DFT (r2SCAN) gives OsLiO2F2 (P2_12_12) a density of 7.00 g/cm³, an energy above competing phases of 18 meV/atom and a cohesive energy of 4.85 eV/atom.

r²SCAN+rVV10 gives the cesium cobalt oxide Cs3Co2O5 (Ama2) a largest atomic moment of 2.77 μB, a magnetisation of 0.06 T and a lead of parallel spins over the best other order of -344 meV per magnetic atom.

DFT (PBE) gives Cs3Bi (P213) a volume of 54.6 Å³ per atom.

DFT (r2SCAN) gives the tantalum silicide Ta4Si3 (P6/mmm) a density of 12.63 g/cm³, a cohesive energy of 6.76 eV/atom and a states at Fermi level of 0.629 per eV per atom.

a learned potential, harmonic, on a structure that the potential relaxed and DFT didn't predicts that Sc2ClF5 (Amm2) has a lowest optical phonon at Γ (negative if imaginary) by a learned potential of 91 cm⁻¹, a highest phonon at Γ without the LO shift by a learned potential of 571 cm⁻¹, a lowest phonon among the waves that double the cell (negative if imaginary) by a learned potential of 10 cm⁻¹, a most imaginary phonon (negative, or 0 if there is none) by a learned potential of 0 cm⁻¹, a top of the phonon spectrum by a learned potential of 660 cm⁻¹ and a mean phonon frequency by a learned potential of 274 cm⁻¹.

DFT (PBE) predicts that DyCrO3 (Pnma) has an energy of formation of -2.80 eV per atom.

r²SCAN+rVV10 gives NaFe3S2O14H6 (R-3m) a density of 3.22 g/cm³, an energy above competing phases of -10 meV/atom and a cohesive energy of 4.42 eV/atom. In experiments on it, the density is 3.18 g/cm³ (natrojarosite).

DFT (r2SCAN) gives LiSiBO4 (Pc) a net moment of 0.00 μB per atom.

PBEsol+DMFT at 600 K with a fixed double counting predicts that the rhodium telluride Rh3Te2 (Cmcm) (double counting: fixed, kelvin: 600) has a magnetic ions' share of the states at the poorer edge of the gap by DMFT, taken as 0 if there is no gap or a wide band sets it of 0.0 %.

DFT (r2SCAN) gives Ca2Zr3O8 (Pm) (no spin) an energy of formation of -3.58 eV per atom.

DFT (PBE) gives PdPt4Ga3 (Pbam) a volume of 15.2 Å³ per atom.

DFT (r2SCAN) gives double perovskite ReMnCa2O6 a density of 5.93 g/cm³ and a cohesive energy of 5.71 eV/atom.

hybrid DFT (HSE06) gives the thallium vanadium chloride TlVCl3 (P6_3/mmc) a band gap by HSE06 of 3.48 eV.

DFT (r2SCAN) gives the lutetium cobalt carbide LuCoC (P4_2/mmc) a volume of 14.2 Å³ per atom.

r²SCAN+rVV10 predicts that the lithium lanthanum copper oxide LiLaCu2O5 (P-1) has a bulk modulus of 102 GPa.

r²SCAN+rVV10 gives titanium trichloride (P-31c) a largest atomic moment of 0.80 μB, a magnetisation of 0.12 T and a lead of parallel spins over the best other order of 0.0 meV per magnetic atom.